Simulation summary

## AgBiGe2O6 (C2/c, monoclinic)
r²SCAN results
distance to the next valence band: 0.13 eV

## Na2Nb2SeS3 (P3m1)
r²SCAN results
electron mass (in the ab plane): 0.81 m_e
electron mass (along c): 0.46 m_e

## ScZrGa6 (P4/mmm, tetragonal)
r²SCAN results
nearest neighbours (Ga–Ga): 2.86 Å
nearest neighbours (Sc–Ga): 2.87 Å
nearest neighbours (Zr–Ga): 2.89 Å

## Ta3Mo8 (C2/m, monoclinic)
r²SCAN results
mean Bader basin volume (Ta): 15.2 Å³
mean Bader basin volume (Mo): 16.6 Å³

## CsRb3Cl4 (Cmmm, orthorhombic)
r²SCAN+rVV10 results
hole mass (along c): 3.2 m_e
hole mass (along a): 3.5 m_e
hole mass (along b): 5.7 m_e

## LaSc2Ag2Sn2 (R-3m, rhombohedral)
r²SCAN results
interband ε2 (0.5 eV): 17
interband ε2 (0.75 eV): 13
interband ε2 (1 eV): 14
interband ε2 (1.25 eV): 15
interband ε2 (1.5 eV): 17
interband ε2 (2 eV): 21

## Hf3TiIn4 (Pmna, orthorhombic)
r²SCAN results
mean Bader basin volume (Hf): 19.5 Å³
mean Bader basin volume (Ti): 14.8 Å³
mean Bader basin volume (In): 24.2 Å³

## CaNiCuSi2 (I-4m2, tetragonal)
r²SCAN results
field gradient Vzz (Ca): -0.08 ×10²¹ V/m²
field gradient's asymmetry (Ca): 0.00
quadrupole coupling size (Ca): 0.077 MHz
highest NQR line (Ca): 0.017 MHz
field gradient Vzz (Ni): -0.18 ×10²¹ V/m²
field gradient's asymmetry (Ni): 0.00

## Ra2LaMoO6 (C2/m)
HSE results
sizes of the largest moments within atomic spheres (Mo): 0.50 μB

## LiBeAs (P4/nmm, tetragonal)
r²SCAN results
quadrupole coupling size (Be): 0.077 MHz
highest NQR line (Be): 0.038 MHz
field gradient Vzz (As): 0.075 ×10²¹ V/m²
field gradient's asymmetry (As): 0.00
quadrupole coupling size (As): 0.566 MHz
highest NQR line (As): 0.283 MHz

## KRhPbH6 (F-43m, cubic)
r²SCAN + SOC results
valence spin splitting: 29 meV
conduction spin splitting: 0.00 meV

## SnNb(PO4)3 (R3c, rhombohedral)
r²SCAN shifted to the HSE06 gap results
onset of direct absorption at 1 per μm: 4.81 eV
computed onset above band gap: 0.11 eV
onset of direct absorption at 10 per μm: 5.11 eV
direct absorption at 589 nm: 0.00 per μm
efficiency of an ideal solar cell 0.5 μm thick by direct absorption: 0.0 %